P63mc 4H-SiC with 2.78% V occupancy of the Si sublattice (1.3×10²¹ cm⁻³) (r2SCAN cell dimensions of the dopant-free crystal, periodic neutral dopants, k site 4-fold coordinated by C, local point group m, spin-orbit effects excluded) was studied in TASK on r2SCAN geometries (remark: not checked against measurements; another form is close in energy, and other methods may prefer it), where its computed mean energy of the lowest majority-spin V d level in the gap (above the valence band edge) equals 1.30 eV, its computed bottom of the lowest majority-spin V d level in the gap (above the valence band edge) equals 1.22 eV, its computed top of the lowest majority-spin V d level in the gap (above the valence band edge) equals 1.37 eV, its filling of the lowest majority-spin V d level in the gap equals 100 % and its share on V of the lowest majority-spin V d level in the gap equals 82 %.